Mg14NiMnO16 (No. 47) was studied in r²SCAN, where its Néel temperature equals 166 K, its mean-field ordering temperature equals 394 K, its paramagnetic Curie temperature θp equals -275 K, its magnon band width equals 127 meV and its maximum magnon velocity equals 22 km s⁻¹.